Formula	System	Theory	Remark	Result
aqueous cleavage of the Si-H bond of Si(SiH3)(NH2)(OH)-H (a cluster model of silicon with nitrogen) by HF2⁻	1 M etchant, 3 more waters treated explicitly, associative channel	ωB97M-V/SMD//B3LYP-D4	this method missed its lab check; probably overstates the barrier, as another protonated group would leave first	in vacuo electronic energy contribution to the free energy of activation at 25 °C 87.5 kJ mol⁻¹; continuum solvation contribution to the Gibbs energy of activation at 25 °C -15.3 kJ mol⁻¹; zero-point vibrational energy (ZPVE) contribution to the Gibbs energy of activation at 25 °C -2.2 kJ mol⁻¹; thermal enthalpy term in the activation free energy at 25 °C -1.7 kJ mol⁻¹; entropy correction (-TΔS) to the Gibbs activation energy at 25 °C 6.0 kJ mol⁻¹
amorphous indium gallium zinc oxide (In:Ga:Zn = 5:1:6 in atomic ratio) with interstitial hydrogen	162-atom supercell, sample 5	r2SCAN	a learned potential made the glass; not checked against measurements; the RPA puts such levels lower in energy	(+1/-1) CTL below the CBM (minimum-energy site for each charge, hydridic H only at -1) -1.00 eV
amorphous Si3N4 with 4.3 NH2 and 4.3 NH per nm², carrying the product of N-H* + Ru(EtCp)(dmpd) → N-Ru(EtCp)* + Hdmpd	reaction Ru(EtCp)* + H2 → RuH(EtCp)* + H* (with that H on an atom that held the fragment), 1.16 nm² supercell	optB88-vdW//r2SCAN+rVV10	not checked against measurements; its edge-sharing tetrahedra may be unusually reactive; one patch of a glass that a learned potential made; the precursor's own reaction is doubtful; the reference surface relaxed to a lower form; the slab has a lower form	reaction energy with the products still adsorbed, referenced to the separated reactants -0.18 eV
monoclinic HfO2	Bi(Hf) center, ground-state structure at each charge state q	DD-r2SCAN	not checked against measurements	lowest of the three principal elastic dipole components, charge +1, Fermi level pinned to the VBM (positive = lattice dilation) -0.9 eV; second-largest principal value of the elastic dipole tensor Pij at q = +1 with the Fermi level at the valence band edge (positive sign for expansion) 4.4 eV; largest elastic dipole eigenvalue at charge +1, Fermi energy at the valence-band maximum (positive if the lattice expands) 5.8 eV
reactant complex of the gas-phase reaction Si(CH3)2(N(CH3)2)2 + HOSiH2OSiH2OH → Si(CH3)2(N(CH3)2)(OSiH2OSiH2OH) + HN(CH3)2	singlet; path: proton relay through the neighboring OH; second reactant: a molecular model of a pair of neighbouring silanols; surface modeled: silica	ωB97X-D3(BJ)	-	H–N distance (bond formed in the reaction) 1.79 angstrom; H-N Mayer bond order (bond formed by the reaction) 0.09; H–O distance (bond formed in the reaction) 3.59 angstrom; H-O Mayer bond order (bond formed by the reaction) 0.00
gaseous RuS⁻	anion of: ruthenium monosulfide	ωB97M-V//ωB97X-D3(BJ)	-	lowest-energy spin multiplicity 4
thermal atomic layer deposition of ruthenium on Ru(0001) from alternating pulses of Ru(p-cymene)(tmm) and H2O	doses: 10 Pa for 2 s then 100 Pa for 10 s, with 5 s purges, cymene: p-cymene, tmm: trimethylenemethane	a mean-field microkinetic model on optB88-vdW//rev-vdW-DF2 (worse than guessing on published processes)	this model missed its lab check; the model has no sink for the precursor's carbon, so any that stays limits growth; no growth of Ru, with solid C favoured; that may be false, as this functional puts deposition too far uphill	net number of Ru atoms deposited per unit area per cycle at 100 °C 0.00 atoms/nm²; net number of Ru atoms deposited per unit area per cycle at 200 °C 0.00 atoms/nm²
homogeneous gas reaction of MoO2I2 with CO yielding MoOI2 and CO2 by transfer of an oxygen atom	-	PBE0-D3(BJ)//ωB97X-D3(BJ)	the same calculation in ωB97M-V missed its lab check on activation energies	activation enthalpy ΔH‡ at 298 K for the singlet pathway from isolated reactants 92.4 kJ mol⁻¹
AlMe2(OiPr) adsorbed on amorphous Al2O3 with 7.2 OH per nm²	molecularly adsorbed at 0.90 per nm²	r2SCAN+rVV10	not checked against measurements; one small patch, and a learned potential made the glass; counts from the monomer, though the vapour can be largely dimers; the surface is metastable, as it has a lower form; a bond of the surface opens	ΔE_ads (negative means binding) -2.58 eV
interface between Al- and Al2-terminated θ-CuAl2(110) slabs with 14.7 interfacial O atoms per nm²	layers listed bottom to top, close-packed directions aligned	r2SCAN	an idealized interface; a lower structure may exist	minimum O-Al distance 1.79 angstrom; minimum O-Cu distance 3.04 angstrom
one Bi adatom on free-standing monolayer h-BN with a four-atom hole (one N and its three neighbours) whose 6 rim atoms are replaced by O	relaxed adsorption geometry	r2SCAN+rVV10	-	Bader charge on the Bi atom 0.04 e; Hirshfeld magnetic moment of Bi 2.81 μ_B; N↑ − N↓ 3 μ_B; shortest Bi-O distance 3.73 angstrom; shortest Bi-B distance 3.99 angstrom
Al in place of one Rh atom 2.3 Å below the Al/Rh-terminated RhAl(110) surface	-	RPBE on rescaled rev-vdW-DF2 geometries	the same calculation in rev-vdW-DF2 missed its lab check on pure metals	substitution energy of Al for Rh relative to bulk Al and bulk Rh 1.86 eV
sublimation 1/2 Hf2(C6H15NSi)2(NMe2)4(s) → HfC10H27N3Si(g) (C6H15NSi has SMILES CC(C)(C)[Si](C)(C)[N-2])	molecular crystal in the P21/c structure, primitive cell of 2 formula units	PBE0-D4//rev-vdW-DF2	the same calculation in rev-vdW-DF2 missed its lab check on differences between like compounds	static sublimation energy without vibrational contributions 340.5 kJ mol⁻¹; latent heat of sublimation at 298 K, estimated by subtracting 2RT from the static energy 335.6 kJ mol⁻¹
GaEt3 adsorbed on hydroxylated bixbyite In2O3(111), with 3.4 bridging OH per nm²	molecularly adsorbed at 0.56 per nm²	rev-vdW-DF2//r2SCAN+rVV10	not checked against measurements; at best metastable, as a reacted form is lower in r2SCAN+rVV10	ΔE_ads (negative means binding) -1.23 eV
Si(100)-(2×1), with one OH and one H on each dimer, and every OH on the same side of the row	O atom (in C4H8O; bonded to C, and to Si of the surface) of reacted butanal (inserted into a surface Si-Si bond), coverage 0.85 per nm²	r2SCAN ΔSCF on r2SCAN+rVV10 geometries	other products may be lower	BE(O 1s) relative to E_vac of the surface prior to adsorption (single-line experimental calibration) 536.07 eV
reaction step from Al(CH3)3Cl* and WOCl3* to Al(CH3)2Cl* and WO(CH3)Cl3* on the W(110) facet	-	r2SCAN+rVV10//rev-vdW-DF2	the same calculation in rev-vdW-DF2 missed its lab check; a bond is so stretched that an adsorbate may be little more than its pieces; the barrier may be far too high, as the path may not begin at the reactant's lowest pose; only an estimate, as no saddle converged; further bonds break past the saddle	barrier height from the separately adsorbed reactants 3.46 eV
HCHO adsorbed on the bare (111) facet of Rh	molecularly adsorbed at 1.01 per nm²	r2SCAN+rVV10	-	E_def,surf 0.12 eV; adsorbate distortion energy 1.64 eV; adsorbate-surface interaction energy E_int at the adsorbed geometry -3.14 eV; Ec^nl contribution to E_ads -0.25 eV; adsorption-induced change in zero-point energy 0.08 eV; maximum adsorbate vibrational wavenumber (harmonic approximation) 3054 cm-1
slab model of the orthorhombic Pca21 HfO2 (001) surface (free-standing, 6 cation layers)	polarization along c, 1×2 surface cell, positive and negative polar surfaces bearing 2 OH⁻ and 2 H⁺ respectively, Mg-doped (1 on Hf sites, with 1 O vacancy, per 52 Å² cell), dopants in the surface cation layer on the negative side	r2SCAN on r2SCAN+rVV10 geometries	the same calculation in r2SCAN+rVV10 missed its lab check; the doped film is only metastable with the dopants in the middle	segregation energy from the film's middle (negative if favorable) -0.996 eV per Mg
the gas-phase dissociation TiF(NH3)⁻ → Ti(NH3) + F⁻	-	ωB97M-V//ωB97X-D3(BJ)	not checked against measurements	0 K dissociation energy 3.21 eV
half-monolayer (2×1) phase of O in triply coordinated sites on Mo(110)	S atom (in C2H5S; bonded to C, and to 3 Mo of the surface) of reacted EtSH (split into C2H5S (on Mo) and H (on Mo)), adsorbed at an areal density of 0.89/nm²	PBEsol ΔSCF on r2SCAN+rVV10 geometries	not checked against measurements; other products may be lower	core-level S 2p3/2 binding-energy shift (relative to S bonded to H and C in gaseous EtSH, after adding the adsorbate-free surface's work function) -1.67 eV
gaseous VCl2⁺	triplet, cation of: vanadium dichloride	ωB97X-D3(BJ)	-	center–ligand internuclear distance R(V–Cl) 2.077 angstrom; ∠Cl–V–Cl 133 degrees
Hf0.5Zr0.5O2:Al,F (antipolar Pbca, Al = 12.5% of cations, F = 6.25% of anions)	fully relaxed, single Hf14Zr14Al4O60F4 SQS	r2SCAN+rVV10	not checked against measurements; a more distorted form of the stress-free polar phase is lower	energy relative to the polar o-phase (Pca2_1) 14.6 meV per formula unit
antipolar orthorhombic (Pbca) ZrO2 with Mg on 3.12% of the cation sites and compensating vacancies on 1.56% of the O sites	clamped to the polar phase's (111) plane at -2% biaxial strain, in its own lowest orientation, one quasi-random Zr31MgO63 cell	HSE06 on r2SCAN+rVV10 geometries	not checked against measurements	ΔE relative to the polar Pca2_1 film -11.6 meV per formula unit
amorphous In-Zn oxide (In:Zn = 1:5)	O atom (neighbours Zn at 1.91 Å (which has 4 O), Zn at 1.92 Å (4 O), Zn at 1.92 Å (4 O); 2.51 Å from the defect) with the most spin in its sphere at interstitial H (charge 0; as H on metal; nearest metals Zn at 1.7 Å, Zn at 1.8 Å, Zn at 2.1 Å, Zn at 3.0 Å and Zn at 3.1 Å)	r2SCAN	a learned potential made the glass; the structure isn't a minimum in HSE06; this form is never the stable one in HSE06	Fermi contact coupling A_iso of ¹⁷O -22.3 MHz; principal value of A(¹⁷O) with the smallest magnitude 3.3 MHz; intermediate-magnitude ¹⁷O A-tensor principal component 3.7 MHz; largest-magnitude ¹⁷O A-tensor principal component -73.9 MHz